When the gas-phase protolysis Pt(acac)2 + (CH3)3CNH2 → Pt((CH3)3CNH)(acac) + Hacac (Hacac: acetylacetone (enol), acac: acetylacetonate) is calculated with ωB97M-V//ωB97X-D3(BJ), the Eckart transmission coefficient for the highest-energy transition state at 100 °C is 1, the Eckart transmission coefficient for the highest-energy transition state at 200 °C is 1, the Eckart transmission coefficient for the highest-energy transition state at 300 °C is 1 and the Eckart transmission coefficient for the highest-energy transition state at 400 °C is 1.

We ran DD-RSH-CAM on Ce on Si's site in Si2ON2 (Cmc21) (remark: less sure for a partly filled d or f shell; the host's gap may be too wide; not checked against measurements) and found that its (-1/-3) transition level above the valence band is 7.18 eV and its (-1/-3) transition level below the conduction band is 0.95 eV.

When the anatase polymorph of TiO2 with 1 O-site vacancy and substitution of 2 Ti by Al per 32 formula units (most stable of the configurations tested, unstressed C2/m structure) is calculated with HSE06 on r²SCAN+rVV10 geometries (remark: not checked against measurements), the calculated electronic band gap is 3.80 eV.

When an ordered monolayer of the sulfonic acid C8H18O3S (R-SO3H → RSO3* + H*, R = octyl, H* on a surface anion) on bare MgO(100) (4.55 molecules per nm², 2 per cell) is calculated with rev-vdW-DF2 (remark: not checked against measurements), the reaction energy per molecule relative to the uncoated surface and gas-phase molecules (negative = favorable) is -2.53 eV and the reaction energy per unit area relative to the uncoated surface and gas-phase molecules (negative = favorable) is -11.5 eV/nm².

When rhodium substituting for ruthenium (RhRu) in ruthenium monosilicide (RuSi) (Pm-3m) is calculated with r2SCAN meta-GGA (remark: not checked against measurements), the heat of solution of rhodium (references: bulk Rh and bulk Ru) is 0.30 eV.

When the V_N + 2F defect close to the Si2N2O/Si(001) interface (located in Si, interface 1 at a distance of 0.2 Å) is calculated with HSE06 hybrid DFT (remark: one site in one model; includes a wider rearrangement of the stack; not checked against measurements), the binding energy of 2 F relative to free atoms (positive = bound), in charge state 0 before and after is 10.05 eV.

We ran r²SCAN+rVV10 on a W atom (in Cl3OW; bonded to O and 3 Cl, and to O and Ir of the surface) of reacted WOCl4 (split into Cl3OW (on Ir and O) and Cl (on Ir)) on (111) surface of iridium with 25% of its fcc hollows occupied by oxygen in a 2×2 superstructure (θ = 0.98 nm⁻²) (remark: other products may be lower) and found that its internuclear distance of the tungsten-oxygen bond is 1.69 Å, its minimum W–Cl bond length is 2.37 Å, its distance from W to its farthest bonded Cl neighbor is 2.40 Å, its bond length between adsorbate W and surface O is 1.78 Å, its bond length between adsorbate W and surface Ir is 3.20 Å and its height relative to the topmost heavy atom of the surface before adsorption is 1.6 Å.

When the complex formed by carbon substituting for oxygen and an interstitial potassium atom (C_O–K_i) in low quartz (silica) (charge -1, atom: Si with 3 O at 1.64 to 1.68 Å and 1 C at 1.75 Å, part of the defect) is calculated with r2SCAN meta-GGA, the ground-state q_Bader(Si) is 3.08 e and the change in Si Bader charge relative to the perfect crystal is -0.15 e.

We ran rev-vdW-DF2 on a SnSSe (S-Sn-Se from the bottom) on ZrSe2 bilayer as its top layer slides from the AbC AcB into the AbC BaC stacking (stacking listed bottom to top, anions in uppercase, layers strained to a common in-plane lattice constant) (remark: not checked against measurements) and found that its lattice constant a is 3.763 Å.

We ran HSE06-D3(BJ) on r²SCAN+rVV10 geometries on one C atom interacting with a free-standing 1H-WSe2 monolayer containing one V_Se on its top face (remark: r2SCAN+rVV10 missed the one such barrier measured; bonds of the sheet break open; partly strain, at r2SCAN+rVV10's lattice constant) and found that its energy at the permeation saddle point (free-atom limit taken as zero) is -2.47 eV.

We ran DD-RSH-CAM + a hydrogenic model with r²SCAN's band mass on calcium substituting for antimony (CaSb) in BiSbTe3 (P2/m) (ordered alloy) (remark: an unsure finite-size correction; spin-orbit coupling matters here, and is left out; this method missed its lab check) and found that its (0/-1) acceptor level above the valence band is 0.00 eV and its (0/-1) acceptor level below the conduction band is 0.47 eV.

When the complex formed by strontium substituting for hafnium and an oxygen vacancy (SrHf–VO) in ordered Hf0.5Zr0.5O2 (Pc) (polar orthorhombic phase, Hf and Zr in alternate (001) planes, charge -1, spin 1/2, on the O site with 2 Hf and 1 Zr at a mean 2.11 Å, about C1 symmetry, nucleus: O with 2 Hf at 2.03 to 2.23 Å and 1 Zr at 2.15 Å, 4.03 Å from the atom with the most spin) is calculated with r²SCAN on HSE06 geometries (remark: in a test radical the isotropic part was over 25% off the all-electron value), the a_iso(¹⁷O) is -8.81 MHz and the A_dip(¹⁷O) (A∥ = A_iso + 2A_dip) is -2.22 MHz.

When the aqueous equilibrium [Fe(H2O)6]³⁺ + C5H10NO2S⁻ ⇌ [Fe(C5H11NO2S)(OH)(H2O)4]²⁺ + H2O (ligand, in any protonation state: L-methioninate) is calculated with r²SCAN-D4/SMD//B3LYP-D4 with 12 explicit outer waters (remark: the same calculation in ωB97M-V/SMD missed its lab check; the method's mean absolute error on like measurements is 2.9 log units), the lg K for complex formation at 25 °C is 9.9.

When the reactant complex of the gas-phase ligand exchange Pt(CH3)2(cod) + Al(N(CH3)2)3 → Pt(N(CH3)2)(CH3)(cod) + Al(N(CH3)2)2(CH3) (singlet; cod: 1,5-cyclooctadiene) is calculated with r²SCAN-D4//ωB97X-D3(BJ) (remark: not checked against measurements), the relative enthalpy at 298 K (vs. separated reactants) is -30.3 kJ mol⁻¹.

When an ordered monolayer of the phosphonic acid C6H2F5O3P (R-PO(OH)2 → RPO3H* + H*, R = pentafluorophenyl, H* on a surface anion) on bare monoclinic WO3(001) (3.69 molecules per nm², 2 per cell) is calculated with r²SCAN+rVV10 on rev-vdW-DF2 geometries (remark: this kind of calculation missed its lab check; such changes were mostly too negative; protons moved, so the layer isn't quite the equation's product), the work function shift relative to the uncoated surface, from the vacuum potential step in the absence of band bending is -0.58 eV.

We ran r2SCAN meta-GGA on an added Ag atom in a-AlN (Fermi energy at midgap) (remark: not checked against measurements; a learned potential made the glass) and found that its most stable charge state is 1 e.

We ran DFT (PBEsol) on O diffusion along the Σ13 (320)[001] symmetric tilt grain boundary in fcc Cu (remark: the same calculation in r2SCAN missed its lab check) and found that its [001] diffusion activation energy, migration plus any defect formation is 0.55 eV, its [2-30] diffusion activation energy, migration plus any defect formation is 1.46 eV, its activation energy difference relative to bulk diffusion, along the easiest direction is -0.02 eV and its lowest grain-boundary diffusion activation energy relative to bulk, including the segregation energy is -1.18 eV.

When aqueous [Cd(C2H4NO2)(OH)(H2O)4] (octahedral, singlet, ligand bound by 1 amine N; ligand, in any protonation state: glycinate) is calculated with B3LYP-D4/C-PCM with no outer waters, the highest vibrational wavenumber in the harmonic approximation is 3835 1/cm.

When an ordered monolayer of the sulfonic acid C6H6O3S (R-SO3H → RSO3* + H*, R = phenyl, H* on a surface anion) on adsorbate-free AlN(10-10) (grafting density 3.24 molecules/nm², 1 per simulation cell) is calculated with rev-vdW-DF2 (remark: this kind of calculation missed its lab check; such changes were mostly too negative), the work function shift relative to the uncoated surface, from the vacuum potential step in the absence of band bending is -1.56 eV.

When a free-standing 2.98 nm thick (001) film of TiSi2 (Fddd) (with a the shortest axis and c the longest, 14 atomic layers, with 5.1 N atoms/nm² adsorbed in an ordered layer on the top face) is calculated with PBEsol on rescaled r²SCAN geometries (remark: this method missed its lab check on elements' work functions), the WF (avg. of top and bottom faces) is 4.05 eV.

When the vapor-phase conversion of IrCl3 into Ir(SiH3)2Cl3 via Si2H6 oxidative addition is calculated with CCSD(T)//ωB97X-D3(BJ) (remark: the same calculation in ωB97M-V missed its lab check on transition metals' reaction enthalpies; a species has a lower, rearranged form; strong spin-orbit coupling is left out), the ΔH of reaction at 298 K is -178.9 kJ mol⁻¹.

When 2H-stacked MoTe2 (P63/mmc) in which silicon substitutes for 2.08% of the tellurium atoms (impurity density 5.4×10²⁰ cm⁻³) (layered bulk crystal, periodic neutral dopants, pristine r2SCAN+rVV10 cell, no SOC) is calculated with TASK on r²SCAN+rVV10 geometries (remark: not checked against measurements), the calculated intrinsic band gap of the host material is 1.085 eV and the calculated eigenvalue gap between occupied and empty bands of the doped system on the k-mesh used is 1.081 eV.

When interstitial iodine (I_i) diffusion in tantalum carbide (TaC) (Fm-3m) (I on the C sublattice in equilibrium, displaced C ejected, ambient 1 bar of I2, dilute-limit, compound formation neglected) is calculated with r²SCAN+rVV10 + harmonic transition-state theory on rescaled r²SCAN geometries and vibrations (remark: not checked against measurements; the small cell strains the interstitial, raising its energy; the small cell strains the saddle, raising its energy; a lower path may have been missed), the log10 permeability in atoms/(m·s) at 100 °C is -245.2, the log10 permeability in atoms/(m·s) at 400 °C is -128.2 and the log10 permeability in atoms/(m·s) at 800 °C is -73.9.

When a Cl atom (in Cl4Ta; bonded to Ta; Cl-Ta 2.33 Å; one of 2 alike) of reacted TaCl5 (split into Cl4Ta (on O and Zn) and Cl (on Zn)) on hydroxylated (0001) slab of wurtzite ZnO (bridging OH: 5.6 nm⁻²) (θ = 0.92 nm⁻²) is calculated with PBEsol ΔSCF on r²SCAN+rVV10 geometries (remark: not checked against measurements; the slab has an unscreened polarization field; other products may be lower), the core-level Cl 2p3/2 binding-energy shift relative to Cl bonded to Ta in gaseous TaCl5, a mean over 5 such atoms is -4.03 eV.

We ran r²SCAN on r²SCAN+rVV10 geometries on a freestanding (001)-oriented monoclinic ZrO2 (P21/c) thin film with a thickness of 6 cation layers (2×1 cell, bare faces, 2 lutetium in place of zirconium and 1 oxygen vacancy per 54 Å² cell, dopants in the middle layers) (remark: not checked against measurements; the doped film is only metastable) and found that its solution energy of Lu taking up bixbyite Lu2O3 and giving off monoclinic ZrO2 is 0.558 eV per Lu and its magnitude of the dopant-induced change in the vacuum potential step across the slab is 0.09 eV.

When the complex formed by tungsten substituting for hafnium and an oxygen vacancy (WHf–VO) in monoclinic hafnium oxide (charge -1, spin 3/2, on the O site with 3 Hf at a mean 2.08 Å, about C1 symmetry, nucleus: W with 5 O at 2.02 to 2.68 Å, part of the defect and with the most spin) is calculated with DD-PBE0 on HSE06 geometries (remark: transition-metal guests' couplings missed their lab check; the orbital term is left out, and may be large; the isotropic part lacks core polarization), the axial hyperfine parameter b for ¹⁸³W (with A∥ = a + 2b) is 2.09 MHz.

We ran LAK + Boltzmann transport with a constant mean free path on CaCuSn (Imm2) (r²SCAN geometry, a < c < b setting) (remark: not checked against measurements) and found that its transverse orbital magnetoresistance Δρ/ρ at Bλ = 100 T nm (averaged over three axes) is 3.0 %, its transverse orbital magnetoresistance Δρ/ρ at Bλ = 1000 T nm (averaged over three axes) is 90 %, its orbital contribution to the longitudinal magnetoresistance at Bλ = 100 T nm, averaged over x, y and z is 1.3 % and its orbital contribution to the longitudinal magnetoresistance at Bλ = 1000 T nm, averaged over x, y and z is 26 %.

We ran RPBE on r²SCAN geometries on Nb migration by the vacancy mechanism in Hf (P63/mmc) (on Hf's site, paired with a vacancy of Hf) (remark: not checked against measurements) and found that its migration barrier within the (001) plane is 0.77 eV, its upper bound on the barrier to 3D long-range migration, E_m is 0.80 eV, its maximum saddle-point energy of the dopant-moving jumps, with the lowest dopant–vacancy pair as zero is 0.77 eV and its solute–vacancy binding energy (positive = attractive) is 0.10 eV.

We ran r2SCAN meta-GGA on a Ga dangling bond (backed by three N) with added S near the interface of Si3N4 on the polar faces of GaN (0.6 Å into the GaN from interface 1, the Ga face, (0001), of GaN against Si3N4) (remark: one site in one model; the site was built around H, so may be tight; a lower structure may be missing; the passivant also bonds to other atoms; its rebonding leaves an atom further out short of a bond; not checked against measurements) and found that its passivation reaction energy (negative if exothermic) exchanging atoms with orthorhombic S8 (Fermi level at mid-gap of GaN) is 0.62 eV and its passivation reaction energy (negative if exothermic) from H2S, releasing H2 (Fermi level at mid-gap of GaN) is 0.90 eV.

When W on Ti's site in tetragonal SrTiO3 (I4/mcm) (net spin 0 μB at charge +2 and 1 μB at charge +1) is calculated with r2SCAN meta-GGA (remark: one charge would lose its carrier to a band; depends on the cell's size; may include a distortion of the host itself; such values missed their lab check), the FWHM at 0 K of the luminescence from hole capture by a centre of charge +1 is 0.40 eV.

We ran optB88-vdW//rev-vdW-DF2 on the reaction Rh(CH2CHCHCH2)(Cp)* → Rh(CH2CHCHCH)(Cp)* + H* on Rh(111) precovered with 10.2 O per nm² (1.57 nm² surface supercell) (remark: the same calculation in rev-vdW-DF2 missed its lab check on clean surfaces' barriers; an adsorbate's ring lies on the surface, and has nearly left its metal) and found that its barrier height from the adsorbed reactant to the transition state is 1.42 eV.

We ran HSE06 hybrid DFT on interstitial As in zinc-blende BP (F-43m) (charge +1) (remark: from a small supercell, whose images affect the defect strongly) and found that its smallest eigenvalue of the on-site force-constant matrix of As is 11.1 eV/Å², its on-site force constant of As along the intermediate principal axis is 15.2 eV/Å² and its As self-force constant along the stiffest principal axis is 36.0 eV/Å².